DFT results

## clean Ru(0001) surface, reaction Ru(dmbd)(CO)3 → C9H9O3Ru* + H* (by C-H scission; Ru(dmbd)(CO)3 = tricarbonyl(2,3-dimethylbutadiene)ruthenium) at a full inhibitor layer of aniline (bound by aniline → C6H6N* + ½ H2; 1.9 per nm²), 1.57 nm² supercell
r²SCAN+rVV10 results
remark: not checked against measurements; other bonds change too
ΔE, separated reactants → adsorbed products: -3.00 eV

## SiF₂* dissociation to SiF* + F* on Si/Mo(110) with 14.3 Si atoms/nm², surface cell area 1.12 nm²
rev-vdW-DF2 results
remark: not checked against measurements
reaction energy with each species adsorbed separately: 0.09 eV